Simulation summary

crystal	space group	system	functional	remark	result
single Al atom inserted into an amorphous SiN:H network with 20 at.% H	-	charge +3, Fermi level at mid-gap, mean over cells' lowest sites	r2SCAN+rVV10 on r2SCAN geometries	not checked against measurements; the glass is a bond-switching model; the guest binds to a flaw of the glass in some cells	solution energy with bulk aluminum as the reference state 2.46 eV; dissolution energy with respect to a free Al atom -1.28 eV
amorphous hydrogenated carbon (a-C:H) containing 36 at.% hydrogen (C96H54 model)	-	one He atom, at one cell's bottleneck, in a ring of 21 C atoms, centred 1.48 Å from the nearest atom of the undisturbed glass, closest contact He to H 1.77 Å, at the transition state	r2SCAN+rVV10	the glass is a bond-switching model	highest harmonic vibrational wavenumber of the guest in the rigid glass 540 cm^-1; 2nd highest harmonic frequency of the guest (host atoms fixed) 210 cm^-1
aqueous species Ge(OH)5⁻	-	trigonal bipyramidal, singlet	B3LYP-D4/C-PCM with no outer waters	-	oxygen–hydrogen bond length for the most positive hydrogen 0.970 angstrom; zero-point vibrational energy (ZPVE) 178.2 kJ mol⁻¹; harmonic symmetric stretching wavenumber ν_s(Ge–ligand) 607 cm^-1; coordination number of Ge 5
reaction tmm* → CH2C(CH)CH2* + H* on Mo(111)	-	tmm: trimethylenemethane	rev-vdW-DF2	not checked against measurements	reaction energy at infinite separation of the adsorbed species 0.00 eV
gas-phase dissociation GaH2(NHMe)⁺ → GaH(NHMe) + H⁺	-	-	ωB97M-V//ωB97X-D3(BJ)	not checked against measurements	ΔE of dissociation at 0 K 8.56 eV
amorphous Ta2O5 surface bearing 4.7 OH groups per nm²	-	reaction O-[C5H13O2Si]* + HfCl4 → O-HfCl3* + [C5H13O2Si]Cl at a full inhibitor layer of trimethoxy(propyl)silane (bound by Si(nPr)(OMe)3 + H* → SiC5H13O2* + CH4O; 1.6 per nm²), less one molecule per cell,, 1.27 nm² cell, gas at 10 Pa	transition-state theory on optB88-vdW//r2SCAN+rVV10	not checked against measurements; one patch of a glass that a learned potential made; the slab has a lower form; with estimated vibrations	log10 of the net rate per site in s⁻¹ at 150 °C, ignoring competing reactions -17.0; log10 of the net rate per site in s⁻¹ at 250 °C, ignoring competing reactions -11.2; log10 of the net rate per site in s⁻¹ at 350 °C, ignoring competing reactions -8.0
α-In2Se3 vdW bilayer stacked AbBcA BaCcB with fourfold coordination in the two outer cation planes	-	under a vertical pressure of 2 GPa, sites lettered from the bottom, anions in capitals	optB86b-vdW	not checked against measurements; a layer's own planes slip at some shifts, so it may keep its form only by symmetry	potential step ΔV (upper minus lower vacuum) 48.7 mV; interlayer shear phonon frequency with the layers treated as rigid 18.0 cm^-1; interlayer breathing frequency ω_LB in the rigid-layer model 31.4 cm^-1; ΔV (electrostatic potential averaged over atomic sites, top layer − bottom layer) 49.0 mV
adsorbed layer of Br atoms on Si-terminated Mo3Si(110)	-	1.35 nm² cell	rev-vdW-DF2	not checked against measurements	mean energy of formation per adsorbate from Br2(g) at 0.7 per nm² -1.70 eV; mean energy of formation per adsorbate from Br2(g) at 3.0 per nm² -1.72 eV; mean energy of formation per adsorbate from Br2(g) at 4.4 per nm² -1.73 eV; mean energy of formation per adsorbate from Br2(g) at 5.9 per nm² -1.75 eV; mean energy of formation per adsorbate from Br2(g) at 7.4 per nm² -1.64 eV; mean energy of formation per adsorbate from Br2(g) at 8.9 per nm² -1.48 eV
the Σ9 (771)/(-5-57)[1-10] asymmetric tilt grain boundary in fcc Au	-	-	RPBE	the same calculation in r2SCAN missed its lab check; a lower structure may exist; may depend on the cell's size	grain boundary formation energy 0.255 J m-2
Se-site As in free-standing 2H-MoSe2 single layer	-	-	HSE06	-	most stable charge state for E_F at midgap -1 e; upper end of the range of stable charges 0.00 e; lower limit of the stable charge-state range -1 e
amorphous In-Ga-Zn oxide (In:Ga:Zn = 1:4:1)	-	O atom (bonded to 1 In and 2 Ga; 2.83 Å from the defect) at an O vacancy (charge +2; the missing O was bonded to 1 In and 2 Ga; nearest metals Ga at 2.4 Å, In at 2.5 Å, Ga at 2.9 Å, Ga at 2.9 Å and Ga at 3.3 Å)	r2SCAN	such values missed their lab check; a learned potential made the glass	nuclear quadrupole coupling constant C_Q of ¹⁷O 4.58 MHz; quadrupole asymmetry parameter η 0.42
Ti(CH3CH(CH3)O)4 adsorbed on Al-terminated Al3Ti(110) precovered with 5.9 CH3 per nm²	-	1.87 nm² cell	rev-vdW-DF2	this method missed its lab check on clean surfaces; an adsorbed state may be short-lived	adsorption energy E_ads (negative = bound) -0.77 eV
amorphous InGaZnO4 of low density (4.75 g/cm³)	-	O atom (bonded to 2 In, 1 Ga and 1 Zn at 1.88 to 2.45 Å), defect-free, quenched sample 6	LAK on r2SCAN geometries	such values missed their lab check; a learned potential made the glass	nuclear quadrupole coupling constant C_Q of ¹⁷O -4.17 MHz
ferroelectric LiNbO3	R3c	As on Li's site	r2SCAN with HSE06 band edges	a further charge may be stable	q_max (stable charge states) 4 e; lower limit of the stable charge states 2 e
amorphous multicomponent oxide with In, Ga and Zn cations in a mole ratio of 1:3:6	-	O atom (bonded to 2 Ga and 1 Zn; 3.03 Å from the defect) at interstitial H (charge -1; as H on metal; nearest metals Zn at 1.7 Å, In at 1.9 Å, Zn at 2.8 Å, Zn at 2.9 Å and Zn at 3.2 Å)	HSE06 on r2SCAN geometries	such values missed their lab check; a learned potential made the glass; usually not the lowest form at this charge	nuclear quadrupole coupling constant C_Q of ¹⁷O 4.12 MHz
a 2-atom Ir cluster on bare TiC(100)	-	lowest heaped or upright form	r2SCAN+rVV10	-	shortest Ir-Ir distance in the cluster 2.28 angstrom; shortest distance to a surface C atom 2.03 angstrom; Bader net charge on the supported cluster (positive = electron-deficient) -0.20 e; m_s of the cluster (Hirshfeld, net) 1.4 Bohr magnetons; energy to detach the cluster from the support with its shape held frozen (positive if bound) 4.52 eV
gaseous WCp(NO)	-	name: (cyclopentadienyl)(nitrosyl)tungsten	ωB97X-D3(BJ)	a ground state's spin is unsure	zero-point energy correction 2.509 eV
β-trisilicon tetranitride	-	silicon monovacancy (VSi), net spin 2 μB at charge 0 and 1 μB at charge -1	DD-r2SCAN	such values missed their lab check	emission bandwidth at 0 K for electron capture by a center of charge 0 0.66 eV; spectral width of the emission at T = 0 K (h⁺ capture, initial q = -1) 0.65 eV
zinc-blende BP	F-43m	As on B's site, charge +2	PBEsol (partly with r2SCAN force constants) + T-matrix	not checked against measurements; from a small supercell, whose images affect the defect strongly	resonance frequency for phonon scattering 4.7 THz
single Al_ad on bare, dimerized Si(100) (buckled, p(2×2))	-	-	rev-vdW-DF2	the same calculation in r2SCAN+rVV10 missed its lab check on barriers	lowest hopping diffusion barrier 0.355 eV; ΔE_hop, second easiest direction 0.504 eV
MoSi2	I4/mmm	W on Mo's site	RPBE + defect scattering theory	not checked against measurements; only the initial slope, as a whole at.% may add far less; spin-orbit coupling would change it	direction-averaged residual resistivity per atomic percent in the dilute limit 0.635 μΩ cm per at.%
TiAl	P4/mmm	slip by 1/2[1-10] on (111)	LDA on r2SCAN geometries	not checked against measurements	unstable stacking energy, atoms relaxed laterally as well as along the fault normal 538 mJ/m²
hexagonal La2O3	P-3m1	Pd on La's site	r2SCAN with HSE06 band edges	less sure for a partly filled d or f shell; r2SCAN misplaces the host's 4f levels; the host's gap may be too narrow	charge-state transition level (+1/-1) referenced to the VBM 1.49 eV; charge-state transition level (+1/-1) under the CBM 3.79 eV; charge-state transition level (-1/-3) referenced to the VBM 3.28 eV; charge-state transition level (-1/-3) under the CBM 2.01 eV
gaseous GaCl2(NEt2)	-	name: dichloro(diethylamido)gallium	ωB97M-V//ωB97X-D3(BJ)	-	Ga 4s character of the added electron's orbital in the geometry-optimised anion 32 %; Ga 4p character of the added electron's orbital in the geometry-optimised anion 24 %; Cl 3p character of the added electron's orbital in the geometry-optimised anion 19 %; N 2p character of the added electron's orbital in the geometry-optimised anion 13 %; fraction of the excess-electron orbital not spanned by the occupied free-atom shells at the anion equilibrium geometry 6 %; rms radius of the anion orbital holding the extra electron after geometry relaxation 2.1 angstrom
oxygen vacancy near the a-SiO2/a-InGaZnO4 interface (model 2)	-	1.8 Å into the amorphous SiO2 from interface 1, total charge +1, reaction: among the atoms of Si-H-Si, a step that breaks In-O, In-O, Zn-O, O-Si and Si-H and forms In-O, In-O, Si-Si and O-H	r2SCAN + transition-state theory with a kT/h prefactor	one path at one site in one model; a more direct path may be much lower; more than one step, with one saddle converged; not checked against measurements	order of magnitude, log10(k/s⁻¹), of the forward rate with zero-point vibrational energy correction at 125 °C -30.3; order of magnitude, log10(k/s⁻¹), of the forward rate with zero-point vibrational energy correction at 400 °C -12.4
niobium trialuminide (Al3Nb)	I4/mmm	V_Al-V_Nb divacancy, D022 structure	r2SCAN	this method missed its lab check on diffusion in compounds; uses lower magnetic states in which it wasn't relaxed	E_f,eff (300 °C, stoichiometric composition) 3.63 eV
V_O+H complex in a-InZnO with In:Zn = 1:5	-	mean over 7 sites with 4 Zn around the site	HSE06	a learned potential made the glass; not checked against measurements; leaves out levels buried in the valence band; some of its traps are shallow in r2SCAN, and may ionise in a larger cell	occupied defect-state KS energy minus CBM energy, charge -1 -0.42 eV
Au cluster with 5 atoms on Ru(0001)	-	lowest form found, unreacted with the surface	r2SCAN+rVV10	this method missed its lab check; a larger cell may hold a lower, longer shape; the program warned about an electronic state	binding energy per atom relative to isolated adatoms (positive = bound) 0.15 eV; single-atom removal energy, referenced to an isolated adatom on the surface 0.28 eV
polar o-phase (Pca21) HfO2 (011) film with 8 layers of metal ions and vacuum on both sides	-	polar axis c, with 1 × (NH2⁻ added on the positive face and H⁺ added on the negative face) per 37 Å² cell	r2SCAN+rVV10	not checked against measurements	percent change in the distance between cation planes 7 and 8 with respect to the bulk (counting from the positively polarized surface) -9.8 %
an isolated pair of neutral He and Si atoms	-	lowest electronic state found, spin-unrestricted	scalar-relativistic r2SCAN	-	⟨S²⟩ value at R = 2 Å 2.01; ⟨S²⟩ value at R = 2.2 Å 2.01; ⟨S²⟩ value at R = 2.4 Å 2.01; ⟨S²⟩ value at R = 2.6 Å 2.01
an O vacancy in amorphous In-Ga-Zn oxide (In:Ga:Zn = 1:1:2)	-	162-atom sample no. 5	r2SCAN	a learned potential made the glass; not checked against measurements	E_mean over all locally relaxed O sites − E_min (lowest found), charge state +2 1.60 eV; width (σ) of the energy distribution over all O sites, q = +2, each only locally relaxed 0.73 eV
adsorbate-free Cu(111)	-	O atom (bonded to C, and to Cu of the surface; accepting an H bond from O) of intact adsorbed hexafluoroacetylacetone (enol), coverage 1.14 per nm²	r2SCAN+rVV10	-	d(O–C) 1.31 angstrom; O–Cu(surf) bond length 2.06 angstrom; accepted H-bond length (H···acceptor, O donor) 1.74 angstrom; vertical offset Δz from the highest non-H atom of the pre-adsorption surface 2.1 angstrom